At the r2SCAN level, Ga3 Hf5 in P6₃/mcm, No. 193 shows a shear elastic modulus of 80 GPa and a Young's modulus of 198 GPa.
At the PBEsol level, Mn2 V1 Zn1 in Fm3̄m, No. 225 shows a volume per atom of 12.0 A^3/atom.
At the r2SCAN level, Mn1 Na1 Sb1 in P4/nmm, No. 129 shows a volume per atom of 24.7 A^3/atom.
According to r2SCAN, Ba1 O6 Pb1 Zr2 in P4/mmm, No. 123 has a magnetic moment of 0.00 μB/atom.
According to r2SCAN+U, Mn1 O5 V2 in P1̄, No. 2 has a mass density of 4.69 g/cm^3 and an energy above the convex hull of competing phases of 25 meV per atom.
At the r2SCAN+U+rVV10 level, Ni3MnCl8 in R-3m shows a mass density of 3.44 g/cm^3 and an energy above the convex hull of competing phases of 10 meV per atom.
According to r2SCAN, Be2 Mn1 Ni1 in F4̄3m, No. 216 has a mass density of 5.59 g/cm^3, an energy of cohesion of 4.04 eV per atom and a total DOS at the Fermi energy of 0.37 per eV per atom.
At the r2SCAN+rVV10 level, Cs1 F5 Pd1 in P1̄, No. 2 shows a volume per atom of 16.7 A^3/atom.